Simulation summary

Cu2BeGeS4 [I-4, tetragonal], bands: hse06, direction: fastest, kelvin: 300, field: 100, length: 50 by ensemble Monte Carlo (on r2SCAN's valleys corrected by HSE06) => peak electron drift velocity 0.80 10⁷ cm/s, electric field to reach 90% of the maximum electron drift velocity 95 kV/cm, (v_peak − vd(2E_peak))/v_peak for electrons 9 %, electron drift velocity under an applied field of 100 kV/cm 0.73 10⁷ cm/s, ensemble-averaged electron energy at a field strength of 100 kV/cm 0.079 eV, average electron velocity over the first 50 nm at 100 kV/cm 0.72 10⁷ cm/s
Mg2CdO3 [I4/mmm, tetragonal], bands: hse06, direction: fastest, kelvin: 300, field: 100, length: 50 by ensemble Monte Carlo (on r2SCAN's valleys corrected by HSE06) => peak electron drift velocity 2.427 10⁷ cm/s, electric field to reach 90% of the maximum electron drift velocity 390 kV/cm, electron drift velocity under an applied field of 100 kV/cm 1.07 10⁷ cm/s, ensemble-averaged electron energy at a field strength of 100 kV/cm 0.052 eV, average electron velocity over the first 50 nm at 100 kV/cm 1.01 10⁷ cm/s, electron mobility parallel to the electric field (Monte Carlo) 190 cm²/Vs